Simulation summary

At the HSE12s level, the (11-20) face of AuCoO2 (space group R-3m) (10.0 Å film) shows a magnetic moment per atom of 0.29 μB/atom.

According to TASK, the (10-11) surface of hcp Ni (space group P63/mmc) (3.7 Å film) has a magnetic moment per atom of 0.82 μB/atom.

According to PBEsol, the (100) surface of FePt2Ni6 (space group C2/m) (7.7 Å film) has a magnetic moment per atom of 0.87 μB/atom.

According to HSEsol, a film with its surfaces parallel to the (010) planes of CoNi3Pt3 (about 7 Å thick (on the ordered crystal's own axes), with Au for the outermost Pt) has a magnetic moment per atom of 0.84 μB/atom.

According to r2SCAN, Al3CoNi3 (space group Imm2) has a magnetic moment per atom of 0.22 μB/atom.

According to LDA, CoNi2Pt (space group I-4m2) has a magnetic moment per atom of 0.82 μB/atom.

According to PBEsol, the (10-10) face of Fe3VZr2 (space group P63/mmc) (8.7 Å film) (remark: doubtful) has a magnetic moment per atom of 0.45 μB/atom.

According to HISS, the (110) face of FeGa4IrY2 (space group Amm2) (8.9 Å film) (remark: not the ground state) has a magnetic moment per atom of 0.35 μB/atom.

At the r2SCAN level, CrRuPt4 (space group Amm2) (remark: doubtful) shows a magnetic moment per atom of 0.10 μB/atom.

At the HSEsol level, a freestanding sheet of MnO8Pt3 (space group R-3m) (2 layers) (remark: not the ground state) shows a magnetic moment per atom of 0.25 μB/atom.

According to HISS, the (100) face of CeGe2Rh2 (space group I4/mmm) (8.2 Å film) has a magnetic moment per atom of 0.21 μB/atom.

According to HSE06, the (001) face of AsMnSe (space group P21/c) (8.0 Å film) has a magnetic moment per atom of 0.93 μB/atom.

At the HSEsol level, the (311) surface of γ′-Ni3Al (space group Pm-3m) (4.2 Å film) shows a magnetic moment per atom of 0.46 μB/atom.

According to PBEsol+SOC, AgAl2Co (space group P-3m1) has a magnetic moment per atom of 0.18 μB/atom.

At the r2SCAN level, PbFCl-type cerium oxychloride (space group P4/nmm) shows a magnetic moment per atom of 0.33 μB/atom.

According to r2SCAN, the (110) face of Heusler Co2GaMn (space group Fm-3m) (6.0 Å film) has a magnetic moment per atom of 1.41 μB/atom.

At the r2SCAN level, the (010) face of Se4V3 (space group C2/m) (8.3 Å film) (remark: not the ground state; doubtful: this method may have relaxed the cell to another structure than the given one) shows a magnetic moment per atom of 0.94 μB/atom.

At the HISS level, the (001) face of MnTiF6 (manganese hexafluorotitanate) (space group Fm-3m) (11.9 Å film) shows a magnetic moment per atom of 0.62 μB/atom.

At the r2SCAN level, the (101) face of Co2Ni (space group I41/amd) (10.3 Å film) shows a magnetic moment per atom of 1.49 μB/atom.

At the SCAN+rVV10 level, BaO3V (space group R-3m) shows a magnetic moment per atom of 0.20 μB/atom.

At the HSE06+D3(BJ) level, a freestanding sheet of Se4VZr (space group P2/m) (1 layer) shows a magnetic moment per atom of 0.20 μB/atom.

According to HSE12, AgCo3 (space group Pmmn) has a magnetic moment per atom of 1.54 μB/atom.

According to OFR2, CrFe2Rh (space group I4/mmm) (remark: doubtful) has a magnetic moment per atom of 0.68 μB/atom.

At the r²SCAN+rVV10 level, F6NaRh (space group Fm-3m) shows a magnetic moment per atom of 0.25 μB/atom.